| crystal | system | theory | remark | s contribution to the local spin moment in the PAW sphere [electrons] | p-electron spin moment of the atom within its PAW sphere [electrons] | d-projected spin population within the atomic PAW sphere [electrons] |
|---|---|---|---|---|---|---|
| amorphous Ga$_{2}$O$_{3}$ (a-Ga$_{2}$O$_{3}$) | Ga atom (neighbours O at 1.86, 1.88, 1.91, 2.02 and 2.06 Å; nearest metal Ga at 2.90 Å; 4.49 Å from the defect) at an O vacancy with one H 2.9 Å away (charge 0; as H on metal; the missing O was bonded to 3 Ga; the metals nearest to the vacant site are Ga at 1.4 Å, Ga at 1.8 Å, Ga at 2.6 Å, Ga at 3.4 Å and Ga at 3.5 Å) | HSE06 on r2SCAN geometries | a learned potential made the glass; this form is never the stable one in HSE06 | 0.002 | 0.003 | 0.002 |